First-principles data

Within r²SCAN+rVV10, Ba-doped polar orthorhombic HfO2 (Pca2₁) with Ba on 3.12% of cation sites and charge-compensating vacancies on 1.56% of O sites (clamped to the polar phase's (111) plane at +3% biaxial strain, in its own lowest orientation, one quasi-random Hf31BaO63 cell) is found to have an average Bader charge per Ba atom of 1.54 e, an average Bader charge per Hf atom of 2.73 e and an average Bader charge per O atom of -1.37 e.
tetragonal P42/nmc ZrO2 with Ba substituting 3.12% of the cation sites and charge-compensating vacancies on 1.56% of the O sites (clamped to the polar phase's (111) plane at -3% biaxial strain, in its own lowest orientation, one quasi-random Zr31BaO63 cell) was studied in r²SCAN+rVV10 (remark: the tetragonal cell is distorted, and is tetragonal only on average), where its average Bader charge per Ba atom equals 1.53 e, its average Bader charge per Zr atom equals 2.68 e and its average Bader charge per O atom equals -1.34 e.
Within r²SCAN+rVV10, Ba-doped polar orthorhombic Hf0.5Zr0.5O2 (Pca2₁) with Ba on 3.12% of cation sites and charge-compensating vacancies on 1.56% of O sites ((111) film at +2% biaxial strain, one quasi-random Zr16Hf15BaO63 cell) is found to have an average Bader charge per Ba atom of 1.54 e, an average Bader charge per Hf atom of 2.73 e, an average Bader charge per Zr atom of 2.68 e and an average Bader charge per O atom of -1.36 e.
Within r²SCAN+rVV10, Ba-doped polar orthorhombic Hf0.5Zr0.5O2 (Pca2₁) with Ba on 6.25% of cation sites and charge-compensating vacancies on 3.12% of O sites ((111) film at -2% biaxial strain, one quasi-random Hf15Zr15Ba2O62 cell) is found to have an average Bader charge per Ba atom of 1.53 e, an average Bader charge per Hf atom of 2.71 e, an average Bader charge per Zr atom of 2.67 e and an average Bader charge per O atom of -1.35 e.
Within r²SCAN+rVV10, Ba-doped polar orthorhombic ZrO2 (Pca2₁) with Ba on 6.25% of cation sites and charge-compensating vacancies on 3.12% of O sites ((111) film at +2% biaxial strain, one quasi-random Zr30Ba2O62 cell) (remark: the polar phase is strongly distorted) is found to have an average Bader charge per Ba atom of 1.55 e, an average Bader charge per Zr atom of 2.68 e and an average Bader charge per O atom of -1.35 e.